Computed values

Rb(NH3)2Cl [Ibam] | r2SCAN + spin-orbit coupling | valence-band spin splitting 0.00 meV | coefficient α of the SOC-induced valence-band spin splitting 0.00 eV Å | spin splitting of the conduction band 0.00 meV | conduction-band spin-splitting coefficient α 0.00 eV Å
Sr4BiPI2 [P2/m] | r2SCAN + spin-orbit coupling | valence-band spin splitting 0.00 meV | coefficient α of the SOC-induced valence-band spin splitting 0.00 eV Å | spin splitting of the conduction band 0.00 meV | conduction-band spin-splitting coefficient α 0.00 eV Å
C20H32O2Si4 [P-1] | r2SCAN + spin-orbit coupling | valence-band spin splitting 0.00 meV | coefficient α of the SOC-induced valence-band spin splitting 0.00 eV Å | spin splitting of the conduction band 0.00 meV | conduction-band spin-splitting coefficient α 0.00 eV Å
Na2CeS3 [C2/m] | r2SCAN + spin-orbit coupling | valence-band spin splitting 0.00 meV | coefficient α of the SOC-induced valence-band spin splitting 0.00 eV Å | spin splitting of the conduction band 0.00 meV | conduction-band spin-splitting coefficient α 0.00 eV Å
C18H18N2S2 [Cc] | r2SCAN + spin-orbit coupling | valence-band spin splitting 0.00 meV | spin splitting of the conduction band 0.00 meV
Ag2WO4 [Pnnm] | r2SCAN + spin-orbit coupling | valence-band spin splitting 0.00 meV | coefficient α of the SOC-induced valence-band spin splitting 0.00 eV Å | spin splitting of the conduction band 0.00 meV | conduction-band spin-splitting coefficient α 0.00 eV Å
Tl5PS4Br2 [Amm2] | r2SCAN + spin-orbit coupling | valence-band spin splitting 0.00 meV | spin splitting of the conduction band 5 meV | conduction-band spin-splitting coefficient α 0.18 eV Å
ordered BBr0.5Cl2.5 [Pm] | r2SCAN + spin-orbit coupling | valence-band spin splitting 6 meV | spin splitting of the conduction band 2 meV
ordered Sr0.5Ca0.5I2 [P2/m] | r2SCAN + spin-orbit coupling | valence-band spin splitting 0.00 meV | coefficient α of the SOC-induced valence-band spin splitting 0.00 eV Å | spin splitting of the conduction band 0.00 meV | conduction-band spin-splitting coefficient α 0.00 eV Å
C7H2Br2FN [P2_1/c] | r2SCAN + spin-orbit coupling | valence-band spin splitting 0.00 meV | coefficient α of the SOC-induced valence-band spin splitting 0.00 eV Å | spin splitting of the conduction band 0.00 meV | conduction-band spin-splitting coefficient α 0.00 eV Å
Ca4Al6O12(SO4) [I-4] | r2SCAN + spin-orbit coupling | valence-band spin splitting 0.00 meV | spin splitting of the conduction band 0.00 meV
Ag2Sn3Te4 [C2/m] | r2SCAN + spin-orbit coupling | valence-band spin splitting 0.00 meV | coefficient α of the SOC-induced valence-band spin splitting 0.00 eV Å | spin splitting of the conduction band 0.00 meV | conduction-band spin-splitting coefficient α 0.00 eV Å
Cs2NaRhI6 [Fm-3m] | r2SCAN + spin-orbit coupling | valence-band spin splitting 0.00 meV | coefficient α of the SOC-induced valence-band spin splitting 0.00 eV Å | spin splitting of the conduction band 0.00 meV | conduction-band spin-splitting coefficient α 0.00 eV Å
Cs2TlGaF6 [Fm-3m] | r2SCAN + spin-orbit coupling | valence-band spin splitting 0.00 meV | coefficient α of the SOC-induced valence-band spin splitting 0.00 eV Å | spin splitting of the conduction band 0.00 meV | conduction-band spin-splitting coefficient α 0.00 eV Å
C18H18Br2O10 [P-1] | r2SCAN + spin-orbit coupling | valence-band spin splitting 0.00 meV | coefficient α of the SOC-induced valence-band spin splitting 0.00 eV Å | spin splitting of the conduction band 0.00 meV | conduction-band spin-splitting coefficient α 0.00 eV Å
C28H8F10S4 [P-1] | r2SCAN + spin-orbit coupling | valence-band spin splitting 0.00 meV | coefficient α of the SOC-induced valence-band spin splitting 0.00 eV Å | spin splitting of the conduction band 0.00 meV | conduction-band spin-splitting coefficient α 0.00 eV Å
GaSbO4 [I41md] | r2SCAN + spin-orbit coupling | valence-band spin splitting 0.00 meV | spin splitting of the conduction band 0.00 meV
ZrGeTe3 [Pnma] | r2SCAN + spin-orbit coupling | valence-band spin splitting 0.00 meV | coefficient α of the SOC-induced valence-band spin splitting 0.00 eV Å | spin splitting of the conduction band 0.00 meV | conduction-band spin-splitting coefficient α 0.00 eV Å
K2MgZnF6 [P4/mmm] | r2SCAN + spin-orbit coupling | valence-band spin splitting 0.00 meV | coefficient α of the SOC-induced valence-band spin splitting 0.00 eV Å | spin splitting of the conduction band 0.00 meV | conduction-band spin-splitting coefficient α 0.00 eV Å
BaWN3 [C2/m] | r2SCAN + spin-orbit coupling | valence-band spin splitting 0.00 meV | coefficient α of the SOC-induced valence-band spin splitting 0.00 eV Å | spin splitting of the conduction band 0.00 meV | conduction-band spin-splitting coefficient α 0.00 eV Å
K2PbSnCl6 [R3] | r2SCAN + spin-orbit coupling | valence-band spin splitting 21 meV | coefficient α of the SOC-induced valence-band spin splitting 0.31 eV Å | spin splitting of the conduction band 250 meV | conduction-band spin-splitting coefficient α 1.2 eV Å
C12H9Cl4N2O2 [P-1] | r2SCAN + spin-orbit coupling | valence-band spin splitting 0.00 meV | coefficient α of the SOC-induced valence-band spin splitting 0.00 eV Å | spin splitting of the conduction band 0.00 meV | conduction-band spin-splitting coefficient α 0.00 eV Å
C11H10O3 [P2_1] | r2SCAN + spin-orbit coupling | valence-band spin splitting 0.00 meV | spin splitting of the conduction band 0.00 meV
Pt3V2Se8 [Pbam] | r2SCAN + spin-orbit coupling | valence-band spin splitting 0.00 meV | coefficient α of the SOC-induced valence-band spin splitting 0.00 eV Å | spin splitting of the conduction band 0.00 meV | conduction-band spin-splitting coefficient α 0.00 eV Å